monoclinic Ba4Zn2Bi3Sb (Cm, no. 8) by DFT-PBE -> mixing energy relative to Ba2ZnBi2 and Ba2ZnSb2 in the Ibam structure 1.283 meV per atom
orthorhombic Ba2ZnBiSb (Ima2, no. 46) by HSE06+D3(BJ) (remark: doubtful: it includes the strain energy of another functional's geometry) -> mixing energy relative to Ba2ZnBi2 and Ba2ZnSb2 in the Ibam structure 1.737 meV per atom